Calculated properties

With HSE06-D3(BJ)//r²SCAN+rVV10, we obtain for the etch step (*O)2SiF2 + HCl(g) + NH3(g) → (*O)SiClF2 + *OH + NH3(g) (HCl breaking the Si-O back bond, with NH3 as the proton's relay) on (0001)-oriented α-quartz (SiO2) with 9.7 × 10¹⁴ geminal surface hydroxyls per cm² (1.44 nm² surface cell) a calculated electronic gap of the starting thin slab model, counting surface states of 7.41 eV, a highest occupied level of the slab relative to the vacuum level before reaction of -9.11 eV, a lowest unoccupied level of the slab relative to the vacuum level before reaction of -1.70 eV, a calculated electronic gap of the thin product slab (surface states included, no gas-phase products present) of 7.44 eV, an E_HOMO of the reacted slab (E_vac = 0, any gas product removed) of -9.09 eV and a position of the slab's lowest empty electronic level after the step and loss of any gaseous product (vacuum level set to zero) of -1.65 eV.